r²SCAN gives In substituting for Ni in L12 Ni3Fe in Pm-3m (8.33% In) a density of states N(E) averaged over approximately EF ± 0.4 eV of 0.702 states/eV per atom, a DOS spin polarization near EF of -56.66 %, a net spin magnetic moment per cell of 19.45 Bohr magnetons and a maximum local spin moment of 3.141 Bohr magnetons. HSE06 predicts that a neutral H interstitial in Zr5S2 in P-1 (28-atom cell) has a density of states N(E) averaged over approximately EF ± 0.4 eV of 0.490 states/eV per atom. PBEsol gives a neutral Vac_Ir center (next to 1 Fe, 7 Ir and 4 Ru) in RuFeIr4 in Pmmm, No. 47 (36-atom simulation cell) a density of states N(E) averaged over approximately EF ± 0.4 eV of 1.046 states/eV per atom, a DOS spin polarization near EF of -0.20 % and a maximum local spin moment of 2.321 Bohr magnetons. AM05 gives a Mn_Ni center in Ca2Rh3Ni in R-3m, No. 166 (1 of 4 replaced) a density of states N(E) averaged over approximately EF ± 0.4 eV of 0.943 states/eV per atom, a DOS spin polarization near EF of 0.50 %, a net spin magnetic moment per cell of 2.986 Bohr magnetons and a maximum local spin moment of 3.057 Bohr magnetons. PBEsol gives V substituting for Mo in NbMoCr4 in F-43m (1 in 4) a density of states N(E) averaged over approximately EF ± 0.4 eV of 1.268 states/eV per atom. r2SCAN+SOC gives RuRh2Pt in I4/mmm, No. 139 a density of states N(E) averaged over approximately EF ± 0.4 eV of 1.126 states/eV per atom. r²SCAN gives a neutral Vac_Ag center (site 3 of 3) in La4Pd2Ag5 in P-1, No. 2 (33-atom simulation cell) a density of states N(E) averaged over approximately EF ± 0.4 eV of 0.683 states/eV per atom. r²SCAN gives a neutral Vac_Pt center in ScRhPtZn in F-43m, No. 216 (32-atom simulation cell) (remark: doubtful) a density of states N(E) averaged over approximately EF ± 0.4 eV of 0.398 states/eV per atom. PBEsol gives a Ca_Mg center (4-fold site) in Mg6YAg4 in P-6m2, No. 187 (1 of 18 replaced) a density of states N(E) averaged over approximately EF ± 0.4 eV of 0.459 states/eV per atom. SOGGA11 predicts that Ba3Li2ZnCd3Ga6 in C2, No. 5 has a density of states N(E) averaged over approximately EF ± 0.4 eV of 0.537 states/eV per atom. r2SCAN+SOC gives RbCu4Se3 in P4/mmm, No. 123 a density of states N(E) averaged over approximately EF ± 0.4 eV of 0.495 states/eV per atom. PBEsol gives Sc6RhAs2 in P31m, No. 157 a density of states N(E) averaged over approximately EF ± 0.4 eV of 1.162 states/eV per atom. PBEsol gives a Ga_Al center (site 1 of 2) in Co2NiCuAl4 in Amm2, No. 38 (1 of 16 replaced) a density of states N(E) averaged over approximately EF ± 0.4 eV of 0.503 states/eV per atom. rVV10 predicts that HfPt3Se6Te2 in P3m1, No. 156 has a density of states N(E) averaged over approximately EF ± 0.4 eV of 0.325 states/eV per atom. HSE06 gives a Ta_Zr center in Zr4PtGa in I422, No. 97 (1 of 16 replaced) (remark: doubtful: the cells may differ in a second way, such as a distortion that only some of them made, so their differences needn't come from the stated change) a density of states N(E) averaged over approximately EF ± 0.4 eV of 0.768 states/eV per atom. HSE06 predicts that a Mg_Nb center in CrB-type NbB in Cmcm, No. 63 (1 of 14 replaced) has a density of states N(E) averaged over approximately EF ± 0.4 eV of 0.205 states/eV per atom. HSE06 predicts that a neutral Vac_Ni center in Ni2Cu5Al in Pbam, No. 55 (32-atom simulation cell) has a density of states N(E) averaged over approximately EF ± 0.4 eV of 0.254 states/eV per atom. r²SCAN predicts that a Br_N center in Ti2InN MAX phase (1 of 8 replaced) has a density of states N(E) averaged over approximately EF ± 0.4 eV of 0.575 states/eV per atom. rVV10 predicts that an In_Ge center (site 2 of 2) in Sn2Ge4Te7 in R-3m, No. 166 (1 of 16 replaced) has a density of states N(E) averaged over approximately EF ± 0.4 eV of 0.471 states/eV per atom. r2SCAN+rVV10 predicts that a Cd_Zr center in ZrSi2 in C2/c, No. 15 (1 of 10 replaced) has a density of states N(E) averaged over approximately EF ± 0.4 eV of 0.217 states/eV per atom. PBEsol predicts that a Pb_Pd center in TiPd2 in I4/mmm, No. 139 (1 of 18 replaced) has a density of states N(E) averaged over approximately EF ± 0.4 eV of 0.575 states/eV per atom. HSE06 predicts that a Cr_W center (site 2 of 3) in NbW6Mo in Cmmm, No. 65 (1 of 24 replaced) has a density of states N(E) averaged over approximately EF ± 0.4 eV of 0.327 states/eV per atom. rev-vdW-DF2 predicts that Se substituting for Cl (site 1 of 3) in Zr2BrCl5 in Amm2 (1 in 20) has a density of states N(E) averaged over approximately EF ± 0.4 eV of 0.305 states/eV per atom. r²SCAN gives Ta3W2Mo in Cmmm a density of states N(E) averaged over approximately EF ± 0.4 eV of 0.725 states/eV per atom. r2SCAN+rVV10 gives Ti2Fe4AlGa in Pmma (remark: doubtful) a density of states N(E) averaged over approximately EF ± 0.4 eV of 0.795 states/eV per atom, a DOS spin polarization near EF of -37.34 % and a maximum local spin moment of 2.142 Bohr magnetons. HSE12s predicts that a Ta_Sc center (14-fold site) in Sc3VRu4 in P4/mmm, No. 123 (1 of 12 replaced) has a density of states N(E) averaged over approximately EF ± 0.4 eV of 0.303 states/eV per atom. GFN1-xTB (tight binding) gives Ge7C in P-43m, No. 215 a density of states N(E) averaged over approximately EF ± 0.4 eV of 0.137 states/eV per atom, a Voigt–Reuss–Hill shear modulus of 36.51 GPa, a VRH Young's modulus of 95.66 GPa, a maximum phonon frequency at Γ (simulation cell) of 311.0 cm⁻¹, an alloy formation energy referenced to the Fd-3m phases of carbon and germanium of 428.7 meV atom⁻¹ and a Poisson's ratio (Hill) of 0.310. PBEsol gives a neutral Al_i center in Ag3Al4 in R3, No. 146 (28-atom simulation cell) a density of states N(E) averaged over approximately EF ± 0.4 eV of 0.325 states/eV per atom. r²SCAN gives HfTaSb2 in P21, No. 4 a density of states N(E) averaged over approximately EF ± 0.4 eV of 0.456 states/eV per atom, a Voigt–Reuss–Hill shear modulus of 66.05 GPa, a VRH Young's modulus of 170.5 GPa, a HfSb–TaSb mixing energy (P213 endmembers as reference) of -6.161 meV atom⁻¹, a Poisson's ratio (Hill) of 0.290 and a longitudinal acoustic velocity (polycrystalline average) of 4.318 km/s. HSE06 predicts that Hf2ZrRh in P4/mmm, No. 123 has a density of states N(E) averaged over approximately EF ± 0.4 eV of 0.764 states/eV per atom. PBEsol predicts that a neutral O vacancy (site 2 of 2) in Nb2VO6 in P42/mnm (36-atom cell) (remark: not the ground state) has a density of states N(E) averaged over approximately EF ± 0.4 eV of 0.427 states/eV per atom, a DOS spin polarization near EF of 44.20 %, a net spin magnetic moment per cell of 7.915 Bohr magnetons and a maximum local spin moment of 1.573 Bohr magnetons. r²SCAN predicts that Sr2CaPt4Ga3 in C222 has a density of states N(E) averaged over approximately EF ± 0.4 eV of 0.445 states/eV per atom.